Computed values

ZrGeTeSe3 (Cmc21), holes | HSE06 with spin–orbit coupling | Seebeck coefficient S at T = 600 K and doping concentration 1e+18 cm⁻³: 501 μV/K | Seebeck coefficient S at T = 600 K and doping concentration 1e+19 cm⁻³: 305 μV/K | Seebeck coefficient S at T = 600 K and doping concentration 1e+20 cm⁻³: 132 μV/K | Seebeck coefficient S at T = 600 K and doping concentration 1e+21 cm⁻³: 32 μV/K
BaYAuTeSe2 (Cmcm, orthorhombic), p-type transport | r²SCAN with spin–orbit coupling (remark: The undoped crystal's own electrons and holes change the coefficient by 10 μV/K or more up to 10¹⁸ per cm³ at 900 K, and the second set's often at heavier doping and lower temperature too. Those values hang on the gap, and on giving electrons and holes the same relaxation time. r2SCAN usually makes a gap too narrow. HSE06 gives these bands a gap of 1.43 eV) | Seebeck coefficient S at T = 600 K and doping concentration 1e+18 cm⁻³: 561 μV/K | Seebeck coefficient S at T = 600 K and doping concentration 1e+19 cm⁻³: 364 μV/K | Seebeck coefficient S at T = 600 K and doping concentration 1e+20 cm⁻³: 176 μV/K | Seebeck coefficient S at T = 600 K and doping concentration 1e+21 cm⁻³: 56 μV/K
silver hexacyanocobaltate(III) (P-31m, trigonal), p-type transport | r²SCAN with spin–orbit coupling | Seebeck coefficient S at T = 600 K and doping concentration 1e+18 cm⁻³: 744 μV/K | Seebeck coefficient S at T = 600 K and doping concentration 1e+19 cm⁻³: 546 μV/K | Seebeck coefficient S at T = 600 K and doping concentration 1e+20 cm⁻³: 350 μV/K | Seebeck coefficient S at T = 600 K and doping concentration 1e+21 cm⁻³: 167 μV/K
ABW-type LiZnPO4·H2O, p-type transport | r²SCAN with spin–orbit coupling (remark: The holes are so heavy that they may hop rather than move in bands, which the calculation assumes) | Seebeck coefficient S at T = 600 K and doping concentration 1e+18 cm⁻³: 807 μV/K | Seebeck coefficient S at T = 600 K and doping concentration 1e+19 cm⁻³: 609 μV/K | Seebeck coefficient S at T = 600 K and doping concentration 1e+20 cm⁻³: 410 μV/K | Seebeck coefficient S at T = 600 K and doping concentration 1e+21 cm⁻³: 210 μV/K